compound  space group  method  heat of formation [eV per atom]
MoWCO  P3m1  PBE  -0.3
cubic Ba2BiTaO6  -  PBE  -2.5
InGaP2  P3m1  LDA  -0.3
Re3As2S3  P-62m  PET-OMAD-S (machine-learned potential)  0.1